reaction RhF6(g) + 3 H2O(g) → Rh(s) + 3/2 O2(g) + 6 HF(g); RPBE//rev-vdW-DF2 (remark: this method missed its lab check, putting depositions too far uphill); electronic reaction energy ΔEr -0.27 eV; Gibbs reaction energy at 200 °C, all gases at 1 bar each -2.78 eV; Gibbs reaction energy at 300 °C, all gases at 1 bar each -3.26 eV; Gibbs reaction energy at 400 °C, all gases at 1 bar each -3.74 eV
a single Ru adatom on one layer of pseudomorphic Nb on Mo(110); RPBE (remark: the same calculation in r2SCAN+rVV10 missed its lab check on metal adatoms; the added element's arrangement is assumed); ΔE_ads from the free atom (negative = exothermic) -5.783 eV
the reaction dmap* → CH3N(CH3)CH2CH(CH2)O* + H* on Al-terminated θ-CuAl2(001), dmap: 1-dimethylamino-2-propoxide; rev-vdW-DF2 (remark: not checked against measurements; the surface itself rearranges); ΔE_rxn (species adsorbed separately) 0.26 eV
IrAl [#221], isolated [111] wire in vacuum, 1.33 nm in diameter,, Al27Ir27 per period, 54 atoms in total; DFT (r2SCAN) (remark: not checked against measurements; magnetic here, unlike the bulk, perhaps spuriously); energy per atom relative to the bulk crystal at 0 K 0.626 eV/atom; surface excess energy based on nominal area at 0 K 2.49 J/m^2
reactant complex (RC) for the ligand-exchange reaction Rh(CH2CHCH2)3 + Al(C2H5)3 → Rh(CH2CHCH2)2(C2H5) + Al(CH2CHCH2)(C2H5)2 in the gas phase, singlet state; PBE0-D3(BJ)//ωB97X-D3(BJ) (remark: not checked against measurements); relative enthalpy at 298 K (vs. separated reactants) -29.8 kJ/mol
zinc sulphide (ZnS) [#186], (11-20) IDB*, laterally translated relative to the ideal structure, repeat distance of 30 Å; HSE06 on r2SCAN geometries (remark: not checked against measurements; a shift away from the gap comes only from the repetition); theoretical decrease in band gap -0.019 eV; ΔE_VBM (E_VBM minus that of the perfect crystal) 0.000 eV; conduction band offset relative to the perfect crystal (positive upward) 0.018 eV
gaseous AsEt2; ωB97M-V//PBE0-D3(BJ); spin multiplicity 2S+1 of the electronic ground state 2
YMgCu4 [F-43m], r2SCAN structure; r2SCAN + Boltzmann transport with a constant relaxation time (remark: this method missed its lab check on Hall coefficients for a constant mean free path); ordinary Hall effect (OHE) coefficient at 295 K (weak field, negative for electrons) -1.08 ×10⁻¹⁰ m³/C
amorphous SiO2 with 4.1 OH per nm², C atom (in a molecule with no bond to the surface; bonded to 3 H and C; one of 2 alike) of intact adsorbed 3-hexyne, coverage 0.69 per nm²; r2SCAN on r2SCAN+rVV10 geometries (remark: one small patch, and a learned potential made the glass; the surface is metastable, as it has a lower form); Bader effective charge of carbon in the ground state 0.02 e; final-state partial charge on C from Bader analysis, including the charge of the core hole -1.07 e; gain in QTAIM electron population of the adsorbate due to the core hole (exaggerates the charge transfer) 0.04; highest minus lowest initial-state C 1s core-level shift (CLS) among like atoms 0.16 eV
gaseous Ru(PhEt)(chd), 10 Pa in 100 Pa of N2, PhEt: ethylbenzene, chd: 1,3-cyclohexadiene; unimolecular rate theory on r2SCAN-D4//PBE0-D3(BJ) (remark: the same calculation in ωB97M-V missed its lab check on main-group rates; faster routes may be missing); log10 of the upper-bound overall first-order rate of one-step unimolecular decomposition in s⁻¹ at 100 °C -23.3; log10 of the upper-bound overall first-order rate of one-step unimolecular decomposition in s⁻¹ at 200 °C -14.1; log10 of the upper-bound overall first-order rate of one-step unimolecular decomposition in s⁻¹ at 300 °C -8.2; log10 of the upper-bound overall first-order rate of one-step unimolecular decomposition in s⁻¹ at 400 °C -4.0; conservative (lower-bound) decomposition temperature, total one-step unimolecular rate of 0.01 s⁻¹ 460 °C
normal spinel magnesium aluminum oxide, Mo_Al; r2SCAN with HSE06 band edges; zero-phonon line for electron capture in charge state +1 3.81 eV; relaxation energy for electron capture in charge state +1 1.01 eV; average phonon energy ⟨ħω⟩ for electron trapping at a defect of charge +1 89 meV; lower limit of the Huang-Rhys parameter for electron capture at q = +1 11.4; classical energy barrier to non-radiative electron capture by the defect in charge state +1 1.94 eV; emission FWHM at 300 K for electron capture in charge state +1 0.73 eV
aluminum (Al) [#225], isolated 0.8 nm thick (100) slab, number of atomic layers N = 4; PBEsol on rescaled r2SCAN geometries (remark: this method missed its lab check on elements' work functions); work function Φ 4.34 eV
formation of Sn(OH)3(OOH) and Zn(OH)2(H2O)2 from H2O2 and Zn(OH)(OSn(OH)3)(H2O)2 in aqueous solution, 1 M undissociated species in pure water, implicit solvent only; ωB97M-V/SMD//B3LYP-D4 (remark: checked against only a few measurements); ΔG at 25 °C 18.9 kJ/mol; reaction electronic energy 50.9 kJ/mol
gaseous CrO2(NH2)2⁺, doublet, cation of: diamidodioxochromium; ωB97X-D3(BJ); central atom–ligand distance d(Cr–O) 1.532 angstrom; central atom–ligand distance d(Cr–N) 1.858 angstrom; nitrogen–chromium–nitrogen angle 102 degrees; smallest nitrogen–chromium–oxygen angle 109 degrees; largest ∠N–Cr–O 110 degrees; oxygen–chromium–oxygen angle 115 degrees
amorphous In-Ga-Zn oxide (In:Ga:Zn = 2:1:1), Ga atom (with a share of the trapped electrons; neighbours O at 1.87, 1.90 and 1.98 Å; nearest metal In at 2.75 Å; 1.54 Å from the defect) at an O vacancy (charge 0; the missing O was bonded to 1 In, 1 Ga and 1 Zn; nearest metals Ga at 1.5 Å, In at 1.7 Å, Zn at 2.0 Å, Ga at 3.1 Å and Zn at 3.5 Å); HSE06 on r2SCAN geometries (remark: such values missed their lab check; a learned potential made the glass); ⁷¹Ga C_Q 20.1 MHz; quadrupole asymmetry parameter η 0.55
amorphous InGaZn4O7 capped with amorphous Al2O3, O atom (bonded to 1 Al at 1.88 Å, 1 Ga at 1.90 Å and 2 Zn at 2.01 to 2.06 Å; 0.2 Å into the amorphous Al2O3 from the interface) in a stack; r2SCAN ΔSCF on HSE06 geometries (remark: atoms' shifts narrowly missed their lab check; one small model of the interface; includes this model's interface dipole); O 1s core-level shift with respect to the mean binding energy in the a-InGaZn4O7 interior 0.92 eV
shorted MFM capacitor with a Pca21 ZrO2(001) ferroelectric layer and SrVO3(001) electrodes (SrO termination), 8 cation planes thick, cubic perovskite SrVO3 strained to fit the film, abrupt single-domain model, polarization counted from cubic fluorite, planes counted from the interface that the polarization points away from; r2SCAN+rVV10 (remark: not checked against measurements; the electrode is strained by up to 6.3%); g(EF) for cation layer 1 0.0015 per eV per cation; g(EF) for cation layer 2 5.4e-05 per eV per cation; g(EF) for cation layer 3 3.3e-06 per eV per cation; g(EF) for cation layer 4 5e-07 per eV per cation; g(EF) for cation layer 5 3.3e-06 per eV per cation; g(EF) for cation layer 6 4.5e-05 per eV per cation
P substituting for Sc at the Σ5 (310)[001] symmetric tilt grain boundary in L12 Al3Sc, one solute atom per 1.06 nm²; DFT (r2SCAN) (remark: not checked against measurements); Rice-Wang strengthening energy per solute atom (positive = strengthening, negative = embrittling), solute left at its as-cleaved site -0.30 eV; areal change in separation energy caused by the solute, with no solute rearrangement to other sites on the fracture surface -0.05 J/m^2; E(solute at its as-cleaved free-surface site) − E(solute substituted in bulk Al3Sc) -1.89 eV
gaseous GaH(OMe)⁻, singlet, anion of: hydrido(methoxo)gallium; ωB97X-D3(BJ); ZPE correction 1.229 eV; lowest harmonic vibrational frequency 105 cm-1; maximum harmonic vibrational wavenumber 2987 cm-1
S-site Y in free-standing 2H-WS2 single layer; hybrid DFT (HSE06) (remark: such values missed their lab check); E(0/+1) - E_VBM 0.62 eV; E_CBM - E(0/+1) 1.74 eV; position of the +1/0 defect transition level relative to E_vac -5.49 eV; E(-1/0) - E_VBM 1.80 eV; E_CBM - E(-1/0) 0.56 eV; position of the 0/-1 defect transition level relative to E_vac -4.32 eV
free pair of neutral indium and barium atoms, lowest-energy electronic solution found; scalar-relativistic r2SCAN; energy gap between the two lowest electronic configurations found at 1.1 Å 0.79 eV; energy gap between the two lowest electronic configurations found at 1.2 Å 0.93 eV; energy gap between the two lowest electronic configurations found at 1.3 Å 0.85 eV; energy gap between the two lowest electronic configurations found at 1.4 Å 0.76 eV; energy gap between the two lowest electronic configurations found at 1.5 Å 0.72 eV; energy gap between the two lowest electronic configurations found at 1.6 Å 0.70 eV
OH/NH-covered β-Si3N4(0001), with 6.0 OH nm⁻² and 6.0 NH nm⁻², reaction BuSH → SBu* + H* (by S-H scission, opening one of the surface's Si-N bonds; BuSH = butanethiol), surface cell area 1.50 nm², p = 10 Pa; transition-state theory on r2SCAN+rVV10 (remark: this method missed its lab check on sticking probabilities; a higher saddle may lie on the way; a lower path may exist; the product can fall back, so it assumes a further step that takes 1 s; the slab has a lower form; with estimated vibrations); log10 of the site-normalized net reaction rate in s⁻¹ at 150 °C, with competing channels neglected -27.1; log10 of the site-normalized net reaction rate in s⁻¹ at 250 °C, with competing channels neglected -24.8; log10 of the site-normalized net reaction rate in s⁻¹ at 350 °C, with competing channels neglected -23.2; log10 of the site-normalized net reaction rate in s⁻¹ at 450 °C, with competing channels neglected -22.0
gaseous TiCpCl, name: chloro(cyclopentadienyl)titanium; ωB97M-V//ωB97X-D3(BJ); lowest-energy spin multiplicity 3
non-crystalline Al2O3 with 7.2 surface OH groups per square nanometer, reaction MoF6 → MoF5* + F* at a full inhibitor layer of (dimethylamino)trimethylsilane (bound by SiMe3(NMe2) + H* → SiC3H9* + C2H7N; 2.7 per nm²), surface cell area 1.11 nm², p = 10 Pa; transition-state theory on r2SCAN+rVV10 (remark: not checked against measurements; one patch of a glass that a learned potential made; the slab has a lower form; with estimated vibrations); lg(A/s⁻¹) for the forward reaction of the adsorbed reactant, T = 400 °C 10.3; log10 of the rate constant from the adsorbed state in s⁻¹ at 400 °C -6.2
gallium(III) nitride (GaN), As_N–V_Ga center, net spin moment: 1 μB for charge 0, 0 μB for charge -1; DFT (r2SCAN) (remark: the same atoms are lower as another defect; it has rearranged away from the named sites; the carrier changes its orbital on the way; one vibration describes it poorly; a real capture probably passes through an excited state; one charge is never the lowest (negative U); from an extrapolated curve; such barriers missed their lab check, and real ones can be far lower); classical electron capture barrier at charge 0 from the configuration coordinate diagram 1.05 eV; activation barrier for capture of an electron at charge 0, Marcus model 0.40 eV; Marcus barrier height for hole trapping at the defect with charge -1 0.01 eV
gaseous AlH2(SiH3), name: dihydrido(silyl)aluminium; PBE0-D3(BJ)//ωB97X-D3(BJ) (remark: not checked against measurements); VIE 9.68 eV; adiabatic ionization energy 8.79 eV; vertical EA 0.65 eV; adiabatic electron affinity Eea 0.93 eV; vertical detachment energy (VDE) of the anion 1.49 eV
gaseous Sn(dmamp)⁻, triplet, rearranged, anion of: (1-dimethylamino-2-methyl-2-propoxo)tin; ωB97M-V//ωB97X-D3(BJ) (remark: the singlet is spin-contaminated, so the true gap is probably about twice this); S–T gap E_singlet − E_triplet (without ZPVE) 0.16 eV
otherwise unpassivated Si(001)-(2×1) with Ge in the topmost layer, reaction GaCH3* → Ga* + CH3* (decomposition of an adsorbed fragment; the group's CH3 moves to a surface Ge atom that is two bonds from its site) bridging the two atoms of one dimer (Ge and Ge), periodic surface cell, 2.36 nm²; r2SCAN+rVV10 (remark: this method missed its lab check on barriers; the surface rearranged as it relaxed); E_act, measured from the start of the reaction coordinate 0.95 eV; energy barrier of the reverse step 1.61 eV
gaseous MgCp2(AsH3); PBE0-D3(BJ); Mg-C bond length (central atom to ligand) 2.320 angstrom; Mg-As bond length (central atom to ligand) 5.605 angstrom; q(Mg) of the central atom, IAO 1.79 e; Bader charge of the central Mg atom 1.71 e
gallium-doped wurtzite Al0.75Sc0.25N (16.7% of cation sites), (0001) thin film, in-plane biaxial strain +1%, one Al28Sc12Ga8N48 quasirandom supercell, homogeneous ferroelectric switching along the path through the planar h-BN-like configuration; HSE06 on r2SCAN+rVV10 geometries (remark: not checked against measurements); switching barrier Eb 267.1 meV per formula unit
gas-phase dissociation SiHEt2 → SiEt2 + H; PBE0-D3(BJ)//ωB97X-D3(BJ) (remark: not checked against measurements); bond dissociation energy at 0 K 2.88 eV
Si(110) surface with each topmost Si atom bonded to one H atom, etch step (*Si)(*SiH)2SiH + HBr(g) → (*Si)(*SiH)2SiBr + H2(g) (HBr replacing H), supercell cross-section 1.25 nm²; r2SCAN+rVV10; Si-Br distance at the transition state (a bond that the reaction forms) 2.77 Å; H-H distance at the transition state (a bond that the reaction forms) 0.86 Å; scissile Br–H bond length in the transition structure 1.94 angstrom; scissile Si–H bond length in the transition structure 1.78 angstrom; lower limit on the imaginary-mode frequency νi at the saddle point 631 cm-1